| compound | symmetry | functional | remark | result |
|---|---|---|---|---|
| monoclinic AuLaSe<sub>2</sub> | Pc, monoclinic | r2SCAN meta-GGA | doubtful: two programs disagree under PBEsol | b-axis lattice constant 9.376 Å |
| orthorhombic Ge<sub>3</sub>Y | Cmcm, orthorhombic | DFT (PBEsol) | - | volume per atom 20 Å³/atom |